Simulation summary

- BaSiP2 (I-42d): r²SCAN+rVV10 formation energy from the elements -0.86 eV/atom
- barium nickel antimonide BaNiSb3 (Pm-3m, No. 221): r²SCAN+rVV10 solar absorptance of a flat surface 32 %, plasmonic quality factor −ε1/ε2 at 633 nm 0.73, reflectance R at λ = 633 nm 65 %, T_vis (daylight, 10 nm thick film) 35 %, reflectivity difference ΔR between polarisations at λ = 633 nm 0 points, ratio of the second-largest to the largest principal plasma energy 1
- sodium gallium aluminum fluoride Na3GaAl2F12 (C2, No. 5): r²SCAN, of the electrons alone, at long wavelengths real part of the refractive index 1.333, birefringence Δn 0.014
- Bi2OS2 (P4/nmm): r²SCAN+rVV10, averaged at 300 K average hole effective mass 0.21 m_e
- CsSb(CO3)F2 (P1, No. 1): PBE0 atomic volume 19.8 Å3/atom
- ZrSeS (P3m1): r2SCAN meta-GGA mass per unit volume 4.40 g/cm³, energy relative to competing phases 0 meV per atom, cohesive energy Ec 5.41 eV/atom
- sodium cerium nickel phosphide NaCeNi2P2 (P-3m1, No. 164): r2SCAN meta-GGA formation energy from the elements -0.87 eV/atom
- lithium beryllium palladium bromide LiBePdBr5 (P21/m, No. 11): r²SCAN+rVV10 static relative permittivity 5.9